Simulation summary

Q: What does r2SCAN meta-GGA give for fcc Ir Σ5 (001) twist grain boundary containing Mo (optimal segregation site, A = 0.74 nm² per solute atom)?
A: The shortest Mo-Ir distance from the solute is 2.62 Å, the Bader charge of the Mo solute is 1.24 e and the Voronoi volume of the Mo solute is 14.1 Å³.